DFT results

Task: estimate the LC-ωPBE-D3(BJ)/SMD//B3LYP-D4 result for NH3-mediated Hf–O bond scission in the HfO2 model cluster Hf(OH)3-OHf(OH)3 in water (with 3 extra explicit water molecules and 1 M etchant, route where the new group first attaches to the metal) (remark: this method missed its lab check; the metal has fewer neighbors than in many solids, so may react far more easily than its film; the metal may hold too few waters; ωB97M-V's barriers on metals are below measured ones; forms with a further bridge, which can be much lower, were left out).
Answer: Gibbs energy barrier at 25 °C (largest rise from the reactants or any minimum reached first) 68.0 kJ/mol and log10 of the Eyring rate per bond in s⁻¹ (25 °C, 1 mol/L of etchant) 0.9

Task: estimate the r2SCAN-D4/SMD//B3LYP-D4 result for the aqueous-phase oxidation of Ge(SiH3)(OH)2-SiH3 (a model cluster for SiGe) with H2O2 at the Ge-Si bond (2 extra explicit H2O, [etchant] = 1 M, multistep oxidation, not the lowest path found) (remark: this method missed its lab check; ωB97M-V's barriers for Ge and SiGe are far above those from measured etch rates).
Answer: Gibbs energy barrier at 25 °C (largest rise from the reactants or any minimum reached first) 65.5 kJ/mol

Task: estimate the ωB97M-V/SMD//B3LYP-D4 result for the aqueous Si(OH)3-NHBH2 + HF + H3O⁺ reaction (Si–N cleavage, SiBN cluster model) (3 additional explicit water molecules, 1 M preassociated etchant, associative pathway) (remark: this method missed its lab check; ωB97M-V's Si-N barriers are far below those from measured etch rates).
Answer: Gibbs energy barrier at 25 °C (largest rise from the reactants or any minimum reached first) 61.6 kJ/mol and log10 of the Eyring rate per bond in s⁻¹ (25 °C, 1 mol/L of preassociated etchant) 2.0

Task: estimate the PBE0-D3(BJ)/SMD//B3LYP-D4 result for the aqueous cleavage of the Si-Si bond of Si(OH)2-Si on an edge of a ten-atom cage cut from silicon and capped with H, as on a (100) face (a cluster model of silicon) by HF2⁻ (3 further explicit waters, etchant at 1 mol/L, associative path) (remark: this method missed its lab check).
Answer: Gibbs energy barrier at 25 °C (largest rise from the reactants or any minimum reached first) 54.0 kJ/mol and log10 of the Eyring rate per bond in s⁻¹ (25 °C, 1 mol/L of etchant) 3.3

Task: estimate the r2SCAN-D4/SMD//B3LYP-D4 result for the aqueous oxidation of the Si-Si bond of SiH2(SiH3)-SiH3 (a cluster model of silicon) by H2O2 with H3O⁺ (microsolvated by 3 additional waters, 1 M etchant with its components preassociated, oxidation in a single step) (remark: this method missed its lab check).
Answer: Gibbs energy barrier at 25 °C (largest rise from the reactants or any minimum reached first) 80.7 kJ/mol and log10 of the Eyring rate per bond in s⁻¹ (25 °C, 1 mol/L of preassociated etchant) -1.3

Task: estimate the PBE0-D3(BJ)/SMD//B3LYP-D4 result for the aqueous cleavage of the Si-C bond of SiF3-CH3 (a cluster model of a low-k organosilicate) by water (no further explicit waters, etchant at 1 mol/L, direct path with no adduct) (remark: this method missed its lab check).
Answer: Gibbs energy barrier at 25 °C (largest rise from the reactants or any minimum reached first) 187.2 kJ/mol and log10 of the Eyring rate per bond in s⁻¹ (25 °C, in pure water) -20.0

Q: What does r2SCAN-D4/SMD//B3LYP-D4 give for aqueous-phase scission of the silicon–germanium bond in SiH(GeH3)F-GeH3 (a molecular model for SiGe) by the F⁻ ion (associative pathway, 3 additional explicit waters, etchant concentration 1 mol/L) (remark: this method missed its lab check; ωB97M-V's barriers for Ge and SiGe are far above those from measured etch rates)?
A: The Gibbs energy barrier at 25 °C (largest rise from the reactants or any minimum reached first) is 43.5 kJ/mol and the log10 of the Eyring rate per bond in s⁻¹ (25 °C, 1 mol/L of etchant) is 5.2.

Task: estimate the ωB97M-V/C-PCM//B3LYP-D4 result for the reaction of the OH⁻ anion with InCl2(H2O)–PH2 (model compound for InP) that cleaves the In–P linkage in water (1 M etchant, +3 explicit H2O, hydrolytic cleavage) (remark: this method missed its lab check; the metal has fewer neighbors than in many solids, so may react far more easily than its film; the metal may hold too few waters; ωB97M-V's barriers on metals are below measured ones).
Answer: Gibbs energy barrier at 25 °C (largest rise from the reactants or any minimum reached first) 97.3 kJ/mol and log10 of the Eyring rate per bond in s⁻¹ (25 °C, 1 mol/L of etchant) -4.2

Q: What does PBE0-D3(BJ)/SMD//B3LYP-D4 give for the aqueous cleavage of the Si-Si bond of Si(OSiH3)3-SiH3 (a cluster model of silicon under its native oxide) by OH⁻ (3 further explicit waters, etchant at 1 mol/L, associative path) (remark: this method missed its lab check)?
A: The Gibbs energy barrier at 25 °C (largest rise from the reactants or any minimum reached first) is 47.1 kJ/mol and the log10 of the Eyring rate per bond in s⁻¹ (25 °C, 1 mol/L of etchant) is 4.5.

Q: What does LC-ωPBE-D3(BJ)/SMD//B3LYP-D4 give for Si–Br bond scission by HF2⁻(aq) in the SiH2(SiH3)–Br cluster representing a halogen-etched Si surface (associative pathway, 3 additional explicit waters, etchant concentration 1 mol/L) (remark: this method missed its lab check; rough, as its top isn't a saddle)?
A: The Gibbs energy barrier at 25 °C (largest rise from the reactants or any minimum reached first) is 33.3 kJ/mol and the log10 of the Eyring rate per bond in s⁻¹ (25 °C, 1 mol/L of etchant) is 7.0.

Task: estimate the ωB97M-V/C-PCM//B3LYP-D4 result for the Si–N bond-breaking reaction between H2SO4 and Si(NHSiH3)3-NH2 (silicon nitride in the cluster approximation) under aqueous conditions (3 additional explicit water molecules, 1 M preassociated etchant, associative pathway) (remark: this method missed its lab check; ωB97M-V's Si-N barriers are far below those from measured etch rates).
Answer: Gibbs energy barrier at 25 °C (largest rise from the reactants or any minimum reached first) 50.0 kJ/mol and log10 of the Eyring rate per bond in s⁻¹ (25 °C, 1 mol/L of preassociated etchant) 4.0

Task: estimate the r2SCAN-D4/SMD//B3LYP-D4 result for the aqueous reaction of H3PO4 with B(OH)2-OSi(OH)3 (a model cluster for borosilicate glass) that breaks the B–O bond (extra explicit waters: 3, etchant: 1 M, mechanism: associative, path: alternative to the lowest found) (remark: this method missed its lab check).
Answer: Gibbs energy barrier at 25 °C (largest rise from the reactants or any minimum reached first) 43.8 kJ/mol